DFT results

Crystal & Symmetry & Case & Theory & Remark & Result & experiment \\
\hline
B20 NiSi & P213 & (001) surface, 8.9 Å film & DFT (PBEsol) & - & density of states N(E) averaged over approximately E$_F$ ± 0.2 eV 0.312 states/eV per atom & - \\
hcp Re & P63/mmc & (11-20) surface, 9.7 Å film & rVV10 & - & density of states N(E) averaged over approximately E$_F$ ± 0.2 eV 0.726 states/eV per atom & - \\
CGeNbSi(11$\bar{2}$0) & P3m1 & d$_{slab}$ = 3.7 Å & DFT (PBEsol) & doubtful & density of states N(E) averaged over approximately E$_F$ ± 0.2 eV 0.583 states/eV per atom & - \\
CoFeNi$_2$(110) & Pmmm & d$_{slab}$ = 4.0 Å & DFT (LDA) & - & density of states N(E) averaged over approximately E$_F$ ± 0.2 eV 1.072 states/eV per atom; spin polarization around the Fermi energy -58.76 %; largest single-site spin moment (m$_{max}$) 2.672 μB & - \\
Au3Mg2 & P-3m1 & (0001) surface, 11.2 Å film & DFT (r2SCAN) & doubtful & density of states N(E) averaged over approximately E$_F$ ± 0.2 eV 0.366 states/eV per atom & - \\
Cu(111) & - & d$_{slab}$ = 12.4 Å & DFT (PBE) & - & density of states N(E) averaged over approximately E$_F$ ± 0.2 eV 0.310 states/eV per atom & - \\
B$_2$FeNi(010) & Pmc2$_1$ & d$_{slab}$ = 7.8 Å & DFT (PBEsol) & doubtful & density of states N(E) averaged over approximately E$_F$ ± 0.2 eV 0.790 states/eV per atom & - \\
HfN$_3$Ti$_2$ & I4/mmm & - & DFT (PBE) & - & density of states N(E) averaged over approximately E$_F$ ± 0.2 eV 0.367 states/eV per atom & - \\
B20 MnSi & P2$_1$3 & - & DFT (LDA) & - & density of states N(E) averaged over approximately E$_F$ ± 0.2 eV 0.946 states/eV per atom; spin polarization around the Fermi energy -7.58 %; largest single-site spin moment (m$_{max}$) 0.610 μB & ordered moment 0.4 μB (B20, for Mn, approximate, helical ordered state) \\
W2CoB2 & Immm & (100) surface, 6.3 Å film & DFT (PBEsol) & - & density of states N(E) averaged over approximately E$_F$ ± 0.2 eV 0.553 states/eV per atom & - \\
CuPt-ordered GaInSb$_2$ & - & - & DFT (LDA) & doubtful & density of states N(E) averaged over approximately E$_F$ ± 0.2 eV 0.027 states/eV per atom & - \\
rock-salt InN & Fm$\bar{3}$m & - & LDA (VWN) & doubtful & density of states N(E) averaged over approximately E$_F$ ± 0.2 eV 0.031 states/eV per atom & - \\
HfTiN & Pmn21 & (100) surface, 4.7 Å film & PW91 & - & density of states N(E) averaged over approximately E$_F$ ± 0.2 eV 1.020 states/eV per atom & - \\
NbP$_2$Ta & Pmm2 & - & DFT (PBE) & doubtful & density of states N(E) averaged over approximately E$_F$ ± 0.2 eV 0.107 states/eV per atom & - \\
fcc Ir & Fm-3m & (001) surface, 3.8 Å film & DFT (PBEsol) & - & density of states N(E) averaged over approximately E$_F$ ± 0.2 eV 1.810 states/eV per atom & - \\
GaMo$_4$S$_8$(001) & F$\bar{4}$3m & d$_{slab}$ = 4.8 Å & DFT (PBEsol) & - & density of states N(E) averaged over approximately E$_F$ ± 0.2 eV 0.378 states/eV per atom; spin polarization around the Fermi energy 2.07 %; largest single-site spin moment (m$_{max}$) 0.042 μB & - \\
HfN$_2$W & P$\bar{6}$m2 & - & DFT (PBEsol) & - & density of states N(E) averaged over approximately E$_F$ ± 0.2 eV 0.168 states/eV per atom; Fermi velocity averaged over the Fermi surface 2.813 10⁵ m/s & - \\
CNNbTa(11$\bar{2}$0) & R3m & d$_{slab}$ = 7.9 Å & optB88-vdW & - & density of states N(E) averaged over approximately E$_F$ ± 0.2 eV 0.403 states/eV per atom & - \\
Mn$_3$Sn(0001) & P6$_3$/mmc & d$_{slab}$ = 4.2 Å & r²SCAN+rVV10 & - & density of states N(E) averaged over approximately E$_F$ ± 0.2 eV 0.843 states/eV per atom; spin polarization around the Fermi energy -44.10 %; largest single-site spin moment (m$_{max}$) 3.381 μB & - \\
NiPd(11$\bar{2}$0) & R$\bar{3}$m & d$_{slab}$ = 6.6 Å & DFT (PBEsol) & - & density of states N(E) averaged over approximately E$_F$ ± 0.2 eV 1.609 states/eV per atom; spin polarization around the Fermi energy -73.81 %; largest single-site spin moment (m$_{max}$) 0.877 μB & - \\
Re2SiGe & P21 & (100) surface, 4.8 Å film & DFT (PBEsol) & - & density of states N(E) averaged over approximately E$_F$ ± 0.2 eV 0.707 states/eV per atom & - \\
MoSi$_4$W(100) & C2/m & d$_{slab}$ = 7.8 Å & RPBE & - & density of states N(E) averaged over approximately E$_F$ ± 0.2 eV 0.575 states/eV per atom & - \\
IrAl & - & (110) film, about 11 Å thick, with Pt for the outermost Al & DFT (PBEsol) & doubtful & density of states N(E) averaged over approximately E$_F$ ± 0.2 eV 0.547 states/eV per atom & - \\
GaIn(110) & Pm$\bar{3}$m & d$_{slab}$ = 10.0 Å & DFT (r2SCAN) & - & density of states N(E) averaged over approximately E$_F$ ± 0.2 eV 0.433 states/eV per atom & - \\